DFT results

DFT (r2SCAN) gives a neutral W-site vacancy (VW) in TaW<sub>7</sub> [P4/mmm, tetragonal] (4i site at (0, 0.5, 0.25), W-rich conditions) an energy of formation of 4.00 eV.
DFT (r2SCAN) gives a neutral O-site vacancy (VO) in Gd2S3-type scandium(III) oxide [Pnma, orthorhombic] (O-rich chemical potential, lattice site 4c, frac. coords. [0.36, 0.25, 0.56]) an energy of formation of 5.94 eV.